DFT-HSE06 predicts that the point defect W(Al) in A15 Mo₃Al (1 in 8) (remark: doubtful: it includes the strain energy of another functional's geometry) has a substitution energy of 2.03 eV. DFT-r2SCAN predicts that the (100) surface of Y₂Zn₂Al [P4/mbm] (6.9 Å film) has an average nearest-neighbor distance ⟨d_NN⟩ of 2.737 angstrom, a film thickness measured between the outermost atomic centers of 5.583 angstrom and a minimum atomic pair distance r_min of 2.550 angstrom. DFT-HSE06 gives the (010) surface of Hg3ZnS4 [Cm] (4.0 Å film) an electron affinity χ of 3.85 eV. r²SCAN+SOC predicts that the point defect Bi(Ge) (site 2 of 3) in BaSrGe₃ [C2/c] (1 in 18) has an electronic DOS in a window of about ±0.4 eV centered on the Fermi energy of 0.385 states/eV per atom.